With DD-r2SCAN + one-dimensional multiphonon theory with HSE06 coupling, we obtain for Mg on Hf's site next to a vacancy of O in HfZrO4 in Pc (on the O site with 2 Hf + 1 Zr neighbours at a mean 2.11 Å, net spin 0 μB at charge 0 and 1 μB at charge -1) (remark: from an extrapolated curve; near or past the s-wave limit, so it only shows fast capture; such values missed their lab check badly, and real capture can be far faster) a direct multiphonon capture cross-section at 300 K (electron capture at charge 0) of 9.7e-15 cm².

Calculations on Zn on Si's site in 3C-SiC in F-43m (net spin 1 μB at charge -1 and 0 μB at charge -2) with r2SCAN + one-dimensional multiphonon theory with HSE06 coupling (remark: from an extrapolated curve; other routes probably dominate; such values missed their lab check badly, and real capture can be far faster) yield a direct multiphonon capture cross-section at 300 K (hole capture at charge -2) of 2.6e-16 cm².

With DD-r2SCAN + one-dimensional multiphonon theory with HSE06 coupling, we obtain for a nearest-neighbor Vac$_\text{N}$–B$_\text{Si}$ pair in β-Si$_3$N$_4$ in P6$_3$/m, hexagonal (3-coordinate N site, mean N–Si bond length 1.73 Å, spin-only moments 0 μB (charge +2) and 1 μB (charge +1)) (remark: one charge is never the lowest (negative U); such values missed their lab check badly, and real capture can be far faster) a direct multiphonon capture cross-section at 300 K (hole capture at charge +1) of 2.3e-20 cm².

Calculations on a nearest-neighbor Zr$_\text{Hf}$–La$_\text{Hf}$ pair in monoclinic HfO$_2$ (total spin moment of 2 μB in the +1 charge state and 1 μB in the 0 charge state) with DD-r2SCAN + one-dimensional multiphonon theory with HSE06 coupling (remark: the host also self-traps holes; from an extrapolated curve; near or past the s-wave limit, so it only shows fast capture; such values missed their lab check badly, and real capture can be far faster) yield a direct multiphonon capture cross-section at 300 K (hole capture at charge 0) of 5.3e-14 cm².

Calculations on a nearest-neighbor Vac$_\text{O}$–Ga$_\text{Zn}$ pair in wurtzite ZnO (net magnetization 0 μB (q = +3), 1 μB (q = +2), metastable geometry for q = +2) with HSE06 + one-dimensional multiphonon theory (remark: one charge is never the lowest (negative U); the pair isn't bound at some charges; from an extrapolated curve; near or past the s-wave limit, so it only shows fast capture; such values missed their lab check badly, and real capture can be far faster) yield a direct multiphonon capture cross-section at 300 K (electron capture at charge +3) of 1.8e-11 cm², a direct multiphonon capture cross-section at 150 K (electron capture at charge +3) of 3.9e-11 cm², a direct multiphonon capture cross-section at 450 K (electron capture at charge +3) of 1.1e-11 cm², a direct multiphonon capture coefficient at 300 K (electron capture at charge +3) of 0.00043 cm³/s and an activation energy of the capture cross-section near 300 K (electron capture at charge +3) of -0.03 eV.

Calculations on Bi$_\text{Ga}$ in beta-Ga$_2$O$_3$ (6-coordinate Ga site, mean Ga–O bond length 2.00 Å, spin-only moments 1 μB (charge +1) and 0 μB (charge 0)) with HISS + one-dimensional multiphonon theory with HSE06 coupling (remark: other routes probably dominate; such values missed their lab check badly, and real capture can be far faster) yield a direct multiphonon capture cross-section at 300 K (electron capture at charge +1) of 6.3e-18 cm².

Calculations on Re$_\text{Al}$ in α-Al$_2$O$_3$ (total spin moment of 0 μB in the +4 charge state and 1 μB in the +3 charge state) with DD-r2SCAN + one-dimensional multiphonon theory with HSE06 coupling (remark: an unsure charge correction; the carrier changes its orbital on the way; the repulsion is overstated; such values missed their lab check badly, and real capture can be far faster) yield a direct multiphonon capture cross-section at 300 K (hole capture at charge +3) of 5.5e-24 cm².

With r2SCAN + one-dimensional multiphonon theory with HSE06 coupling, we obtain for Li$_\text{Al}$ in w-AlN (net magnetization 3 μB (q = +1), 2 μB (q = 0), metastable geometry for q = 0) (remark: the spin is unsure; the carrier changes its orbital on the way; such values missed their lab check badly, and real capture can be far faster) a direct multiphonon capture cross-section at 300 K (hole capture at charge 0) of 6.4e-16 cm².